Calculated properties

Task: estimate the DLPNO-CCSD(T)/CBS//B3LYP-D4 plus ωB97M-V/SMD solvation result for acid hydrolysis of the Si–O bond in the SiO2 cluster model SiF3-OSiH3 by aqueous H3O⁺ (A-type (associative) path, +1 explicit H2O, 1 M etchant) (remark: this method missed its lab check; the change with temperature is unreliable; with so few waters the barrier may be far off).
Answer: log₁₀(k_TST/s⁻¹) per bond (80 °C, [etchant] = 1 M) -4.8 and log₁₀(k_TST/s⁻¹) per bond (160 °C, [etchant] = 1 M) -3.2

Task: estimate the PBE0-D3(BJ)/SMD//B3LYP-D4 result for Ge-O bond breaking by HF(aq) plus H3O⁺(aq) in GeO modeled as a Ge(OH)-OGeOH cluster (3 additional explicit water molecules, 1 M preassociated etchant, associative pathway) (remark: this method missed its lab check; the change with temperature is unreliable).
Answer: log10 of the Eyring rate constant per bond (s⁻¹) at 80 °C and 1 M preassociated etchant 8.4

Task: estimate the PBE0-D3(BJ)/SMD//B3LYP-D4 result for the aqueous cleavage of the Zr-O bond of Zr(OH)3-OZr(OH)3 (a cluster model of ZrO2) by F⁻ (2 further explicit waters, etchant at 1 mol/L, a path on which the metal first binds the new group) (remark: this method missed its lab check; the change with temperature is unreliable; the metal has fewer neighbors than in many solids, so may react far more easily than its film; the metal may hold too few waters; ωB97M-V's barriers on metals are below measured ones; forms with a further bridge, which can be much lower, were left out).
Answer: log₁₀(k_TST/s⁻¹) per bond (80 °C, [etchant] = 1 M) 5.9

Q: What does ωB97M-V/C-PCM//B3LYP-D4 give for neutral hydrolysis of the W–N bond of WO2(OH)-NHWO2OH (a model cluster for the oxidized tungsten nitride surface) in water (hydrolysis in pure H₂O, 3 explicit waters in addition to the reactants) (remark: this method missed its lab check; the change with temperature is unreliable; the metal has fewer neighbors than in many solids, so may react far more easily than its film; the metal may hold too few waters; ωB97M-V's barriers on metals are below measured ones; forms with a further bridge, which can be much lower, were left out)?
A: The log10 k (Eyring, per bond, k in s⁻¹, 80 °C, pure water) is 8.0 and the log10 k (Eyring, per bond, k in s⁻¹, 160 °C, pure water) is 8.9.

Task: estimate the DLPNO-CCSD(T)/CBS//B3LYP-D4 plus ωB97M-V/SMD solvation result for the aqueous cleavage of the In-P bond of In(OH)2(H2O)-PH2 (a cluster model of InP) by water (no further explicit waters, etchant at 1 mol/L, hydrolysis) (remark: this method missed its lab check; the change with temperature is unreliable; the metal has fewer neighbors than in many solids, so may react far more easily than its film; the metal may hold too few waters; ωB97M-V's barriers on metals are below measured ones).
Answer: log10 k (Eyring, per bond, k in s⁻¹, 80 °C, pure water) -4.8 and log10 k (Eyring, per bond, k in s⁻¹, 160 °C, pure water) -2.5

Task: estimate the LC-ωPBE-D3(BJ)/SMD//B3LYP-D4 result for the aqueous cleavage of the Ga-O bond of GaF2(H2O)-OGa(OH)2(H2O) (a cluster model of Ga2O3) by H3PO4 (3 further explicit waters, etchant at 1 mol/L, a path on which the metal first binds the new group) (remark: this method missed its lab check; the change with temperature is unreliable; the metal has fewer neighbors than in many solids, so may react far more easily than its film; the metal may hold too few waters; ωB97M-V's barriers on metals are below measured ones; forms with a further bridge, which can be much lower, were left out).
Answer: log₁₀(k_TST/s⁻¹) per bond (80 °C, [etchant] = 1 M) 7.9 and log₁₀(k_TST/s⁻¹) per bond (160 °C, [etchant] = 1 M) 8.7

Q: What does ωB97M-V/C-PCM//B3LYP-D4 give for the breaking of the Y-O bond in a cluster model of Y2O3, Y(OH)F(H2O)-OY(OH)2(H2O), on reaction with HCl in the aqueous phase (1 M pre-complexed etchant, +3 explicit H2O, new metal-ligand bond forms first) (remark: this method missed its lab check; the metal has fewer neighbors than in many solids, so may react far more easily than its film; the metal may hold too few waters; ωB97M-V's barriers on metals are below measured ones; forms with a further bridge, which can be much lower, were left out)?
A: The log10 of the Eyring rate constant per bond (s⁻¹) at 25 °C and 1 M preassociated etchant is 0.3.

Q: What does LC-ωPBE-D3(BJ)/SMD//B3LYP-D4 give for the aqueous cleavage of the Si-Sb bond of Si(OH)3-SbH2 (a cluster model of antimony-doped silicon) by HF2⁻ (3 further explicit waters, etchant at 1 mol/L, associative path) (remark: this method missed its lab check; the change with temperature is unreliable)?
A: The log₁₀(k_TST/s⁻¹) per bond (80 °C, [etchant] = 1 M) is 2.6.

Task: estimate the r²SCAN-D4/SMD//B3LYP-D4 result for the aqueous cleavage of the Sc-O bond of ScF2(H2O)-OSc(OH)2(H2O) (a cluster model of Sc2O3) by F⁻ (3 further explicit waters, etchant at 1 mol/L, a path on which the metal first binds the new group) (remark: this method missed its lab check; the metal has fewer neighbors than in many solids, so may react far more easily than its film; the metal may hold too few waters; ωB97M-V's barriers on metals are below measured ones; forms with a further bridge, which can be much lower, were left out).
Answer: log₁₀(k_TST/s⁻¹) per bond (25 °C, [etchant] = 1 M) 5.0

Q: What does r²SCAN-D4/SMD//B3LYP-D4 give for the aqueous-phase peracetic acid oxidation of the Ge-Si bond in a GeH(SiH3)2-SiH3 cluster representing SiGe (oxidation by a one-step mechanism, 1 mol dm⁻³ etchant, 3 explicit water molecules added) (remark: this method missed its lab check; the change with temperature is unreliable; ωB97M-V's barriers for Ge and SiGe are far above those from measured etch rates)?
A: The log₁₀(k_TST/s⁻¹) per bond (80 °C, [etchant] = 1 M) is 1.5.

Q: What does r²SCAN-D4/SMD//B3LYP-D4 give for the breaking of the W-O bond in a cluster model of WO3, WO2(OH)-OWO2OH, on reaction with H3PO4 in the aqueous phase (2 added explicit waters, c(etchant) = 1 mol/L, via initial addition of the new group to the metal) (remark: this method missed its lab check; the change with temperature is unreliable; the metal has fewer neighbors than in many solids, so may react far more easily than its film; the metal may hold too few waters; ωB97M-V's barriers on metals are below measured ones; forms with a further bridge, which can be much lower, were left out)?
A: The log₁₀(k_TST/s⁻¹) per bond (80 °C, [etchant] = 1 M) is 7.9 and the log₁₀(k_TST/s⁻¹) per bond (160 °C, [etchant] = 1 M) is 8.8.

Task: estimate the LC-ωPBE-D3(BJ)/SMD//B3LYP-D4 result for the aqueous cleavage of the B-O bond of B(OH)2-OSi(OH)3 (a cluster model of borosilicate glass) by HF2⁻ (2 further explicit waters, etchant at 1 mol/L, associative path) (remark: this method missed its lab check; the change with temperature is unreliable).
Answer: log₁₀(k_TST/s⁻¹) per bond (80 °C, [etchant] = 1 M) 3.8

Q: What does r²SCAN-D4/SMD//B3LYP-D4 give for the Si-O bond-cleavage reaction of Si(C(CH3)3)(OH)2-OSiH3 with H3PO4 in aqueous medium (cluster model of low-k film or silane monolayer) (with 3 extra explicit water molecules and 1 M etchant, via an associative route) (remark: this method missed its lab check; the change with temperature is unreliable)?
A: The log₁₀(k_TST/s⁻¹) per bond (80 °C, [etchant] = 1 M) is -3.0 and the log₁₀(k_TST/s⁻¹) per bond (160 °C, [etchant] = 1 M) is -2.2.

Task: estimate the PBE0-D3(BJ)/SMD//B3LYP-D4 result for the aqueous oxidation of the Ge-Ge bond of GeH3-GeH3 (a cluster model of germanium) by H2O2 with NH3 (+3 explicit H2O, [preassociated etchant] = 1 M, one-step oxidation) (remark: this method missed its lab check; the change with temperature is unreliable; ωB97M-V's barriers for Ge and SiGe are far above those from measured etch rates).
Answer: log10 of the Eyring rate constant per bond (s⁻¹) at 80 °C and 1 M preassociated etchant -8.3

Task: estimate the LC-ωPBE-D3(BJ)/SMD//B3LYP-D4 result for Si–Ge bond oxidation in SiH2(GeH3)-GeH3 (SiGe model cluster) by aqueous HO2⁻ (no additional explicit water molecules, 1 M etchant, stepwise oxidation) (remark: this method missed its lab check; the change with temperature is unreliable; another path, with a much lower barrier, may be taken instead; with so few waters the barrier may be far off; ωB97M-V's barriers for Ge and SiGe are far above those from measured etch rates).
Answer: log₁₀(k_TST/s⁻¹) per bond (80 °C, [etchant] = 1 M) 5.5

Task: estimate the PBE0-D3(BJ)/SMD//B3LYP-D4 result for the reaction of HCl with the hafnium silicate model compound Hf(OSiH3)2(OH)-OSiH3 to break the Hf–O bond under aqueous conditions (1 M pre-complexed etchant, +3 explicit H2O, new metal-ligand bond forms first) (remark: this method missed its lab check; the change with temperature is unreliable; the metal has fewer neighbors than in many solids, so may react far more easily than its film; the metal may hold too few waters; ωB97M-V's barriers on metals are below measured ones; forms with a further bridge, which can be much lower, were left out).
Answer: log10 of the Eyring rate constant per bond (s⁻¹) at 80 °C and 1 M preassociated etchant 1.6